Within RPBE at r2SCAN's lattice, a La-on-Hf substitution next to H in an interstitial position in hafnon (HfSiO4) (charge 0, C1 symmetry, local vibrational mode: the 3rd highest of 4, in a phonon gap) (remark: its lab check passed, but had no case like this) is found to have a harmonic wavenumber (96-site cell, one k-point) of 810 cm-1.
Within ωB97X-D3(BJ), the activated complex in the gas-phase protolytic reaction between Rh(CH2CHCH2)(CO)2 and CH3CH2OH that yields Rh(CH3CH2O)(CO)2 and CH3CHCH2 (on the singlet potential energy surface) is found to have a magnitude of the imaginary frequency of 1180 cm-1 and a total Hirshfeld charge on the first reactant's atoms of 0.07 e.
The etch step (*O)3Si(OH) + HF(g) + HF(g) → (*O)2SiF(OH) + *OH + HF(g) (HF breaking the Si-O back bond, with a second HF as the proton's relay) on OH-terminated a-SiO2, 4.1 OH/nm² (starting geometry around one Si atom: Si-O bonds of 1.60, 1.63, 1.64 and 1.64 Å, in a cell of 1.45 nm²) was studied in ωB97M-V//r2SCAN+rVV10 with a CCSD(T) cluster correction (remark: not checked against measurements; one patch of a glass that a learned potential made; one site of one small amorphous model; the surface is metastable, as it has a lower form), where its co-adsorption energy of both molecules before reaction (negative if bound) equals -1.12 eV.
The ligand transfer F* + HCl → Cl* + HF, which hands Cl to a top Sn atom (originally bonded to 5 O and 1 F) on SnO2(110) (rutile, fluorinated, F coverage 9.3 nm⁻²) (1.29 nm² slab cell) was studied in rev-vdW-DF2//r2SCAN+rVV10 (remark: r2SCAN+rVV10 missed its lab check on barriers; sensitive to the slab's thickness), where its activation barrier (from the adsorbed state) equals 0.84 eV, its transition-state energy (relative to the separated reactants) equals 0.56 eV, its reverse barrier (from the adsorbed products) equals 1.10 eV and its overall barrier (largest rise from any state to a later one, desorption included) equals 0.84 eV.
Within DFT (r2SCAN), a Ga atom (bonded to 5 O at 1.86 to 2.06 Å) in amorphous mixed oxide of indium, gallium and zinc in the atomic proportions 1:4:1 (defect-free quenched configuration #4) (remark: such values missed their lab check; a learned potential made the glass) is found to have a quadrupole coupling C_Q of ⁷¹Ga of -12.1 MHz and a field-gradient asymmetry η of 0.89.
Within r2SCAN+rVV10, the etch step Cl(g) → Cl (on its neighbour Si), with the surface's Si-Si parted (the first reaction of Cl• near the C-Si back bond of (*Si)2CCl2; once the site has reacted with 1 Cl2; C in place of the reacting Si atom) on Si(100)-(2×1), with one Cl on each dimer atom (1.18 nm² cell) (remark: not checked against measurements; includes the strain of a crowded layer; without the halogen atom's spin-orbit coupling) is found to have an adsorption energy before reaction (negative if bound) of -0.35 eV.
the reaction SiH4* + F* → SiH3* + HF* on Si-terminated PtSi(011) (axes b < a < c) precovered with 5.1 F per nm² (slab cell with a surface area of 1.58 nm²) was studied in rev-vdW-DF2 (remark: the barrier may be too high, as the path starts above the reactants' lowest state), where its Si-H distance in the transition state (breaking bond) equals 2.21 Å, its H-F distance in the transition state (forming bond) equals 1.75 Å, its magnitude of the transition state's imaginary frequency (rigid slab) equals 156 cm-1, its net Bader charge on the adsorbate in the transition state equals -0.03 e and its zero-point correction to the forward barrier equals -0.05 eV.
A Si atom (in SiH3; bonded to 3 H, and to O of the surface) of reacted SiH4 (split into SiH3 (on O) and H (on Ga)) on clean β-Ga2O3(010) surface (at a coverage of 0.73/nm²) was studied in PBEsol ΔSCF on r2SCAN+rVV10 geometries (remark: not checked against measurements; the surface is metastable, as it has a lower form; other products may be lower), where its core-level Si 2p3/2 binding-energy shift (relative to Si bonded to 4 H in gaseous SiH4) equals -0.10 eV.
A Zn atom (bonded to 4 O; 3.72 Å from the defect) at an O vacancy (charge 0; the missing O was bonded to 1 Ga and 3 Zn; nearest metals Ga at 1.6 Å, Zn at 1.7 Å, Zn at 1.8 Å, Zn at 2.7 Å and Zn at 3.0 Å) in amorphous mixed oxide of indium, gallium and zinc in the atomic proportions 1:3:6 was studied in LAK on r2SCAN geometries (remark: such values missed their lab check; a learned potential made the glass; the sign means little, as η is near 1), where its quadrupole coupling C_Q of ⁶⁷Zn equals -19.2 MHz.
gaseous Ni(OAc) (name: (acetato)nickel) was studied in G0W0@ωB97X-D3(BJ)//ωB97X-D3(BJ) (remark: not checked against measurements), where its binding energy of occupied level 7 (counted from the highest, with levels of like energy grouped) equals 10.7 eV, its binding energy of occupied level 8 (counted from the highest, with levels of like energy grouped) equals 10.9 eV, its binding energy of occupied level 9 (counted from the highest, with levels of like energy grouped) equals 11.3 eV, its binding energy of occupied level 10 (counted from the highest, with levels of like energy grouped) equals 11.4 eV, its binding energy of occupied level 11 (counted from the highest, with levels of like energy grouped) equals 11.8 eV and its binding energy of occupied level 12 (counted from the highest, with levels of like energy grouped) equals 13.5 eV.
Within DFT (r2SCAN), Cd-doped wurtzite ZnO with Cd on 8.33% of cation sites ((0001) film, -3% biaxial strain, one Zn44Cd4O48 SQS) (remark: not checked against measurements) is found to have a longitudinal sound speed along c at open circuit of 6.84 km/s.
the OH⁻-mediated aqueous cleavage, with N(CH3)4⁺, of the Si-Si bond of SiF2-Si on a cage edge, in a ten-atom silicon cluster model capped with H mimicking a (100) face (explicit solvation by 3 extra waters, 1 molar etchant in preassociated form, associative channel) was studied in ωB97M-V/C-PCM//B3LYP-D4 (remark: this method missed its lab check), where its Gibbs energy of the reactant complex relative to the separated reactants (25 °C) equals 40.4 kJ/mol, its Gibbs energy of the first intermediate relative to the separated reactants (adduct, 25 °C) equals -69.7 kJ/mol, its Gibbs energy of the second transition state relative to the separated reactants (Si-Si breaks, 25 °C) equals -47.7 kJ/mol, its Gibbs energy of the second intermediate relative to the separated reactants (with the bond broken and a new group on the center, 25 °C) equals -55.8 kJ/mol, its Gibbs energy of the third transition state relative to the separated reactants (H transfer, 25 °C) equals -54.6 kJ/mol and its Gibbs energy of the product complex relative to the separated reactants (25 °C) equals -168.6 kJ/mol.
The band of the C-C stretch of CH bonded to two C and Co (mixed with the bend of CH bonded to two C and Co; the higher in wavenumber of 2 such; 2 modes per cell) at the reacting site after the step CoCp(CO)2 → Co(C5H5)(CO)* + CO* on clean Mo(110) (1.1 nm² per periodic cell) was studied in DFT-PBEsol (remark: not checked against measurements; the product may have lower forms), where its infrared intensity (per cell, field normal to the surface) equals 0.1 km/mol.
the gas-phase dissociation AsMe2(NHtBu)⁺ → AsMe2 + NHtBu⁺ (rearranged) was studied in ωB97M-V//ωB97X-D3(BJ) (remark: not checked against measurements), where its dissociation energy at 0 K equals 0.18 eV.
Mg on Hf's site next to Si on Hf's site in monoclinic HfO2 [P21/c] (charge -1, spin 1/2, about C1 symmetry, nucleus: O with 1 Si at 1.72 Å and 1 Hf at 2.20 Å, with the most spin) was studied in r2SCAN on HSE06 geometries (remark: this charge is never the stable one), where its quadrupole coupling eQVzz/h of ¹⁷O equals 7.81 MHz and its net spin on the atom (in its Voronoi cell) equals 0.511 electrons.
Within hybrid DFT (HSE06), Ti on Hf's site next to Y on Hf's site in HfZrO4 [Pc] (polar orthorhombic phase, Hf and Zr in alternate (001) planes, charge 0, spin 1/2, about C1 symmetry, nucleus: O with 1 Hf at 2.13 Å, 1 Ti at 2.14 Å, 1 O at 2.26 Å and 1 Zr at 2.27 Å, with the most spin) (remark: a lower, rearranged state exists) is found to have a net p spin on the atom (in its PAW sphere) of 0.515 electrons.